DFT results

* Ag4Tl4S6TeSe (P1, triclinic), +2.4% [001] uniaxial strain: DFT-PBEsol mean atomic volume 26.5 Å^3/atom
* MgP4O8 (P-1): DFT-PBEsol mean atomic volume 12.7 Å^3/atom